Computed values

When CaCuAs (I41md) is calculated with LDA (remark: doubtful: it includes the strain energy of another functional's geometry), the energy relative to the P63/mmc structure is 60.54 meV/atom.
We ran AM05 on palladium monotelluride (P6_3mc) (remark: doubtful: it includes the strain energy of another functional's geometry) and found that its energy relative to the P63/mmc structure is 265.9 meV/atom.